Calculated properties

- hydroxylated w-ZnO(0001) with a bridging OH coverage of 5.6 nm⁻², surface Zn atom (bonded to 3 O, and to F of the adsorbate; 1.2 Å below the adsorbate-free surface's top heavy atom) beside reacted NF3 (split into NO (with O from the slab, on O) and 3 × F (on Zn)), areal coverage of 0.92 per square nanometer: r²SCAN ΔSCF on r²SCAN+rVV10 geometries (remark: its lab check passed, but had no case like this; the slab has an unscreened polarization field; the slab's own field lowers the top's lines by roughly 0.2 eV against the substrate's; other products may be lower) Zn 2p3/2 binding energy shift relative to the substrate peak 0.20 eV, Zn 2p3/2 BE shift from the substrate line (initial-state part only) -0.29 eV